Calculated properties

| crystal | symmetry | system | functional | remark | result |
|---|---|---|---|---|---|
| trigonal FeOsSrSe6 | P-31m | - | PBEsol | not the ground state | N(E) within ~0.4 eV of E_F 0.613 states/eV per atom; spin polarization ratio near the Fermi energy 2.18 % |
| monoclinic VW2ZrC4 | C2/m | - | MACE-MPA-0 (machine-learned potential) | - | VRH shear modulus G 152.5 GPa; Hill-averaged Young's modulus 392.2 GPa; Hill-averaged Poisson ratio 0.286; speed of sound (longitudinal, polycrystalline) 6.855 km/s; transverse acoustic velocity v_T in polycrystalline form 3.755 km/s; Debye temperature (elastic) 565.6 K |
| tetragonal Au5Co | P4/mmm | - | EAM (force field) | - | VRH shear modulus G 33.75 GPa; Hill-averaged Young's modulus 95.03 GPa; elastic constant C11 229.4 GPa; elastic constant C12 132.1 GPa; elastic constant C13 159.8 GPa; elastic constant C33 186.4 GPa |
| cubic CdCu4Zr | F-43m | - | PBEsol | - | E_form -0.18 eV atom⁻¹ |
| tetragonal CoRb2F4 | I4/mmm | -1% uniaxial deformation along [110] | r²SCAN | - | volume 16.5 Å³ per atom |
| orthorhombic Pd4NdLa2Mg4 | Immm | - | SOGGA | doubtful: it includes the strain energy of another functional's geometry | E_form -0.54 eV atom⁻¹ |
| trigonal manganese perrhenate | P-3m1 | biaxially strained by +1% in the (0001) plane | OFR2 | not the ground state | net magnetic moment μ 0.45 μB per atom |
| cubic Tl2MoNaF6 | Fm-3m | - | HSE06 | - | computed electronic band gap 2.80 eV |
| rhombohedral Ta2TiV2C5 | R3m | - | SevenNet-l3i5 (machine-learned potential) | - | VRH shear modulus G 158.7 GPa; Hill-averaged Young's modulus 403.2 GPa; elastic constant C11 503.8 GPa; elastic constant C12 187.2 GPa; elastic constant C13 200.2 GPa; elastic constant C33 450.8 GPa |
| cubic Ta3Ti | Fm-3m | - | PBEsol | - | computed electronic band gap 0.00 eV |
| tetragonal Co4FeMn3 | P4/mmm | - | PET-OMat-S (machine-learned potential) | - | E_form -0.06 eV atom⁻¹ |
| rhombohedral Ag2LuNaCl6 | R3 | at 6 GPa | MACE-MPA-0 (machine-learned potential) | - | elastic constant C44 12.29 GPa; Hill-averaged Poisson ratio 0.428; speed of sound (longitudinal, polycrystalline) 3.824 km/s; transverse acoustic velocity v_T in polycrystalline form 1.356 km/s; Debye temperature (elastic) 163.3 K |